When the recoil ejection of AlCl from the surface of initially clean Al(111) with 10.9 Cl atoms added per nm² (kick along the outward normal to the group fragment of 1 Al and 1 Cl as a whole with ligands that it shared with its neighbours, which has 7 Al-Al and 1 Cl-Al bonds to the surface and whose Al lies 5.66 Å below the highest atom, 0.83 nm² cell at 0 K, one trajectory after a recoil of 3.125 eV) is calculated with r²SCAN molecular dynamics, the rise of the fragment of 1 Al and 1 Cl (at 192.46 fs) is 3.51 Å, the rise of the fragment of 1 Al and 1 Cl (at 254.79 fs) is 4.02 Å, the rise of the fragment of 1 Al and 1 Cl (at 317.13 fs) is 4.53 Å, the rise of the fragment of 1 Al and 1 Cl (at 367.77 fs) is 5.01 Å, the rise of the fragment of 1 Al and 1 Cl (at 418.42 fs) is 5.51 Å and the rise of the fragment of 1 Al and 1 Cl (at 472.96 fs) is 6.03 Å.